First-principles data

- CoPtNi2Si4 in Pm: SevenNet-0 (machine-learned potential) (remark: without LO-TO splitting) ω_max(Γ) 389 cm^-1
- In3Ga3PAs5 in Pmm2, +1.5% uniaxial strain along [001]: PBEsol0 theoretical energy gap 1.45 eV
- AgScO2 in I41/amd: LDA (VWN) (remark: doubtful: the gap is so narrow that the bands may be inverted) me* 0.36 m_0
- Bi2O2Se in I4/mmm, (001) biaxial strain, ε = -1.6%: DFT-PBEsol lattice strain perpendicular to the (001) planes 1.235 %
- ordered ZnS0.5Se0.5 in R-3m: DFT-PBEsol lowest zone-centre optic mode frequency (negative when imaginary) -54.48 cm^-1
- ScLuAl2Se6 in P21/c: DFT-PBEsol me* 1.31 m_0
- MoSiC2 in P63mc, under 6 GPa pressure: DFT-PBE a 3.083 angstrom, cell length c 11.10 angstrom, calculated density 5.381 g/cc, avg. NN distance rNN 1.919 angstrom
- YPd4B in P6/mmm: PET-OMat-S (machine-learned potential) (remark: without LO-TO splitting) ω_max(Γ) 587 cm^-1
- LiAgB2C2 in P-3m1: DFT-PBE average volume per atom 8.9 Å^3/atom
- Ta5MoC3N3 in Imm2: AM05 average DOS within approximately ±0.4 eV of the Fermi level 0.262 states/eV per atom
- ZrV3O8 in C2/m, uniaxial strain ∥ [010]: -3%, transverse dimensions constant: DFT-PBE average DOS within approximately ±0.4 eV of the Fermi level 0.499 states/eV per atom, near-EF spin polarization 94.28 %, maximum atom-resolved spin moment 1.017 Bohr magnetons, strain energy 11.33 meV per atom, uniaxial stress (tension positive) -12.21 GPa
- ordered Ga0.4Al0.6Sb in Cm, (001) biaxial strain, ε = -1.5%: HSE06@PBE theoretical Eg^dir 1.285 eV
- InBAs2 in R3m: DFT (LDA) average volume per atom 20.3 Å^3/atom
- CdSiSeTe2 in R3m, -3.6% (0001) biaxial strain, out-of-plane dimension fixed: PBE+rVV10L (remark: doubtful: the k-mesh, or the interpolation on it, may be too coarse) average DOS within approximately ±0.2 eV of the Fermi level 0.431 states/eV per atom
- CaSrSn2O6 in Amm2: MACE-MPA-0+D3(BJ) (machine-learned potential) total energy with respect to the P4/mmm structure -9.07 meV per atom
- FePtNi in P3m1, +3% (0001) biaxial strain, out-of-plane dimension fixed: DFT-PBEsol avg. NN distance rNN 2.534 angstrom, distance from platinum to the closest atom in its first coordination shell 2.663 angstrom, longest Pt–neighbour distance in the first coordination sphere 2.720 angstrom
- FeAs2 in Pnnm, at the lattice parameters of RuAs2: DFT (LDA) Hill-averaged shear modulus GH 93.03 GPa, E_VRH 206.8 GPa, Poisson's ratio from the Hill-averaged bulk and shear moduli 0.112, longitudinal sound speed in the polycrystalline material 5.527 km/s, aggregate shear-wave velocity VS 3.655 km/s
- In2GaP2Sb in Imm2, on the lattice of In2GaAs2Sb: DFT-r2SCAN (remark: without LO-TO splitting) ω_max(Γ) 311 cm^-1
- Hf2ZrMoN4 in P3m1, under 10 GPa pressure: DFT-PBEsol change in cell volume -3.410 %
- BeCd2PbSe4 in Pmm2: DFT (LDA) (remark: doubtful: it includes the strain energy of another functional's geometry) heat of formation -0.48 eV atom⁻¹
- Na5Mn2Ni5O12 in C2: PBE+U average volume per atom 10.2 Å^3/atom
- rhombohedral BaTiO3 in R3m: PBE0 (remark: doubtful: the step to a band edge, which was taken from another method's bands, may not hold here) theoretical Eg^dir 4.839 eV [expt.: BaTiO3 (tetragonal, P4mm): smallest direct gap 3.05 eV (single crystal, 298 K, from k^2 extrapolation, optical absorption edge)]
- ordered Sc0.8In0.2N in R-3m: DFT-r2SCAN a 3.219 angstrom, cell length c 39.15 angstrom, calculated density 5.170 g/cc, avg. NN distance rNN 2.261 angstrom, distance from indium to the closest atom in its first coordination shell 2.311 angstrom, longest In–neighbour distance in the first coordination sphere 2.311 angstrom
- Pb2Zn2S3Se in P3m1: DFT (LDA) theoretical Eg^dir 1.107 eV
- ordered SrHf0.5Zr0.5O3 in I4/m, (001) biaxial strain, ε = +1.6%: DFT-PBEsol strain energy 6.049 meV per atom, average in-plane stress (σxx + σyy)/2 (tensile > 0) 4.649 GPa
- ordered Hf0.25Ti0.75Si0.5Ge0.5 in Pm, uniaxially strained by +1% along [100]: DFT-PBE average volume per atom 16.3 Å^3/atom
- ordered LiCl0.5Br0.5 in R-3m, +1.5% [1-100]/[0001] shear strain: DFT-PBE lowest zone-centre optic mode frequency (negative when imaginary) 79.91 cm^-1, orientationally averaged electronic relative permittivity εr,∞ 3.198, n_avg (long-wavelength limit, mean over directions) 1.788
- NaZnCO3F in P-6m2: mBJ (remark: doubtful) hole conductivity effective mass (directional harmonic mean) 3.797 m_0
- W3S5Se in Cm, (001) biaxial strain, ε = +1%: HSE06@PBE theoretical energy gap 1.29 eV
- Sr2ScNbO6 in P4/mmm: DFT-PBE average volume per atom 13.6 Å^3/atom
- In2Ga2SSe3 in R3m, +1.6% biaxial strain in the (0001) plane, other dimensions held: PBE+D3(BJ) strain energy 3.665 meV per atom, average in-plane stress (σxx + σyy)/2 (tensile > 0) 1.467 GPa
- ordered Ta0.5Nb0.5WMo in Amm2, uniaxially strained by -1% along [010]: DFT-PBEsol average volume per atom 16.1 Å^3/atom